Simulation summary

Task: estimate the r2SCAN result for tetragonal La$_4$ZrSn$_3$ [#140].
Answer: nearest-neighbour Zr–Sn distance 3.05 Å, Sn–Sn nearest-neighbor distance 3.11 Å and La–La nearest-neighbor distance 3.25 Å

Q: What does r2SCAN give for rhombohedral La$_3$Ni$_8$Au [#160]?
A: The Ni–Ni nearest-neighbor distance is 2.50 Å, the nearest-neighbour La–Ni distance is 2.85 Å and the nearest-neighbour Ni–Au distance is 2.87 Å.